## YNi4As2 (P42/mnm), (110) surface, ending in 2 Ni over Ni2As
r2SCAN results
workfunction: 4.51 eV

## triclinic disilver dimolybdate, N_O, Wyckoff 2i, at 0.14 0.75 0.84 in direct coordinates
r2SCAN with HSE06 band edges results
ZPL (e⁻ capture at q = 0): 2.03 eV
E_rel (e⁻ capture at q = 0): 0.40 eV
average phonon energy for electron capture in charge state 0: 59 meV
classical electron capture barrier for charge state 0: 1.64 eV
peak emission energy Eem for electron capture at charge 0 (if radiative): 1.63 eV
FWHM at 300 K of the luminescence from electron capture by a centre of charge 0: 0.40 eV

## Li2In (Cmcm), (001) surface, ending in Li2In over Li2In
r2SCAN results
surface energy: 0.78 J/m^2

## C24H20N2O10Pb2 (P-1, No. 2)
r2SCAN+rVV10 results
ΔHf: -0.41 eV per atom